When the dissociation of adsorbed CH3C(CH)OH into adsorbed CH3C(C)OH and H on Ir(111) is calculated with r2SCAN+rVV10//rev-vdW-DF2 (remark: not checked against measurements), the energy of reaction with all species adsorbed separately is -0.58 eV.